Within r²SCAN+rVV10, KBr(100) on top of LaSF(001) is found to have a W_sep of 0.253 J/m^2, a shortest interatomic distance across the interface of 3.20 angstrom and an interface dipole potential step ΔV of -0.842 eV. R-3m RbTmO2(0001) on Fd-3m Ge(111) was studied in r²SCAN+rVV10 with HSE06 band edges (remark: 4f levels left out), where its valence band offset (RbTmO2 relative to Ge) equals -1.07 eV and its conduction band offset (RbTmO2 relative to Ge) equals 3.38 eV. Within r²SCAN+rVV10 with HSE06 band edges, ZrNCl/WSi2N4 bilayer (remark: this method failed a lab check: barrier for holes) is found to have a valence band offset (WSi2N4 relative to ZrNCl) of 1.77 eV. KAlF4(001) on top of ZnO(10-10) was studied in r²SCAN+rVV10, where its W_sep equals 0.414 J/m^2, its shortest interatomic distance across the interface equals 2.52 angstrom and its interface dipole potential step ΔV equals -1.43 eV. Within r²SCAN+rVV10, Fm-3m Pd(111) on P63/mmc MoSe2(0001) is found to have a shortest interatomic distance across the interface of 2.48 angstrom and an interface dipole potential step ΔV of 0.433 eV. a Pd(111)/InTaO4(010) stack was studied in r²SCAN+rVV10 (remark: this method failed a lab check: a work of adhesion's change between two substrates), where its W_sep equals 1.35 J/m^2, its work of adhesion W_ad (at most 2γ_metal) equals 1.35 J/m^2 and its wetting angle θ equals 107 degrees. Pbam Bi2Al4O9(010) on R-3m Bi2GeTe4(0001) was studied in r²SCAN+rVV10 with HSE06 band edges, where its valence band offset (Bi2Al4O9 relative to Bi2GeTe4) equals -1.23 eV and its conduction band offset (Bi2Al4O9 relative to Bi2GeTe4) equals 2.28 eV. Within r²SCAN+rVV10 with HSE06 band edges, ScNiSb(110) on top of K2Se(110) is found to have a valence band offset (ScNiSb relative to K2Se) of 2.91 eV and a conduction band offset (ScNiSb relative to K2Se) of 0.308 eV. Within r²SCAN with HSE06 band edges, the IrSi–Si(110) interface is found to have an electron injection barrier of 0.652 eV and a hole injection barrier of 0.467 eV. Experimentally, IrSi on Si has a Schottky barrier for electrons of 0.93 eV (n-type, highest reported value) and a Schottky barrier for holes of 0.13 eV (p-type). orthorhombic SrTiSi2O7 (Cmcm, orthorhombic) was studied in r2SCAN meta-GGA, where its bulk modulus B equals 105 GPa. Within r2SCAN meta-GGA, tetragonal Y4TaN5 (I4, tetragonal) is found to have a heat of formation of -1.78 eV atom⁻¹. Within r²SCAN+rVV10, Al(110) on top of BiFeO3(11-20) is found to have a shortest interatomic distance across the interface of 1.76 angstrom. Within r²SCAN+rVV10, Cu(111) on top of Mg4Nb2O9(0001) is found to have a shortest interatomic distance across the interface of 2.47 angstrom and an interface dipole potential step ΔV of 1.50 eV. GaP(110) on top of SrN6(001) was studied in r²SCAN+rVV10, where its W_sep equals 0.569 J/m^2, its shortest interatomic distance across the interface equals 2.09 angstrom and its interface dipole potential step ΔV equals 0.112 eV. Within r²SCAN with hybrid band edges, a-P0.8Ga0.2O2.3 on a GaN substrate (remark: a learned potential made the glass) is found to have a hole barrier height of 1.30 eV. the TiSi–Si(001) interface, with Sc segregation was studied in r2SCAN meta-GGA, where its interface energy equals 1.21 J/m^2. monoclinic TiW4 (20-1) (C2/m, monoclinic) was studied in r2SCAN meta-GGA, where its surface energy σ equals 3.42 J/m^2. Fm-3m PbTe(100) on R-3m NaHF2(01-12) was studied in r²SCAN+rVV10, where its W_sep equals 0.225 J/m^2, its shortest interatomic distance across the interface equals 2.84 angstrom and its interface dipole potential step ΔV equals 0.106 eV. Within r²SCAN+rVV10 with HSE06 band edges, HfS2/SnSe2 bilayer (remark: this method failed a lab check: barrier for holes) is found to have a valence band offset (SnSe2 relative to HfS2) of 0.358 eV. AgCSO3F3 (2L) was studied in r²SCAN+rVV10 (remark: this method failed a lab check: normal stiffness), where its k_n equals 39.9 GPa/nm. Within r²SCAN+rVV10, AuZn(100) on top of HfSiO4(110), lattice match 2 is found to have a shortest interatomic distance across the interface of 1.98 angstrom and an interface dipole potential step ΔV of -0.375 eV. Fm-3m Cu(100) on Pca21 CoAsS(010) was studied in r²SCAN+rVV10 with HSE06 band edges (remark: this method failed a lab check: a barrier's change between two metals on one substrate), where its electron injection barrier equals 0.750 eV and its hole injection barrier equals 1.03 eV. Within r²SCAN+rVV10, MgB7(010) on top of InP(110) is found to have a W_sep of 2.45 J/m^2, a shortest interatomic distance across the interface of 2.07 angstrom and an interface dipole potential step ΔV of -0.973 eV. the Mo–Si(110) interface was studied in r2SCAN meta-GGA, where its interface energy equals 0.515 J/m^2. Within r²SCAN+rVV10, Sb2Te2Se(0001) on top of monoclinic HfZrO4(001) [ferroelectric hafnia (100)] is found to have a W_sep of 0.338 J/m^2, a shortest interatomic distance across the interface of 3.22 angstrom and an interface dipole potential step ΔV of -0.399 eV. BaMg2Sb2(0001) on top of Ge(111) was studied in r²SCAN+rVV10 with HSE06 band edges, where its valence band offset (BaMg2Sb2 relative to Ge) equals -0.177 eV and its conduction band offset (BaMg2Sb2 relative to Ge) equals 0.318 eV. Within r²SCAN+rVV10, FeSi(110) on top of Cu2ZnSiTe4(110), lattice match 2 is found to have a W_sep of 1.33 J/m^2, a shortest interatomic distance across the interface of 2.37 angstrom and an interface dipole potential step ΔV of -0.134 eV. TiSi2(001) (Cmcm) on top of BiPO4(10-10) was studied in r²SCAN+rVV10, where its shortest interatomic distance across the interface equals 1.71 angstrom. Within r²SCAN+rVV10, P63/mmc WS2(0001) on P4/nmm BaHBr(001) is found to have a W_sep of 0.220 J/m^2, a shortest interatomic distance across the interface of 3.30 angstrom and an interface dipole potential step ΔV of -0.170 eV. Within HSE06 with r²SCAN's spin-orbit shift, MgCl2/GeI2 bilayer is found to have a calculated band gap of GeI2 of 2.66 eV and a calculated band gap of MgCl2 of 7.44 eV. Pt2Ge on InAs(001) was studied in r2SCAN meta-GGA, where its interface energy equals 0.449 J/m^2. P-3m1 CaMg2As2(0001) on I-42d AgGaTe2(101) was studied in r²SCAN+rVV10 with HSE06 band edges, where its valence band offset (CaMg2As2 relative to AgGaTe2) equals 0.191 eV and its conduction band offset (CaMg2As2 relative to AgGaTe2) equals 0.974 eV.